Simulation summary

Task: estimate the r²SCAN result for a neutral N interstitial in Ti6CuZn [P4/mmm] (32-atom cell).
Answer: DOS within ~0.4 eV of E_F 1.157 states/eV per atom

Task: estimate the MACE-MPA-0 (machine-learned potential) result for triclinic CoNiV₄Se₈ [P1̄, #2].
Answer: bulk modulus B_0 67 GPa

Task: estimate the r²SCAN+rVV10 result for the (010) surface plane of orthorhombic VCr [Cmmm, #65] (4.1 Å slab).
Answer: work function φ 4.95 eV

Task: estimate the r²SCAN+D3(BJ) result for rhombohedral HfZrVSe₆ [R3, #146].
Answer: D_calc 6.192 g/cm^3, nearest-neighbor distance averaged over all atoms 2.581 Å, cell length a 6.346 Å, length of lattice vector c 18.33 Å and average distance between Se and its 3 nearest neighbours 2.625 Å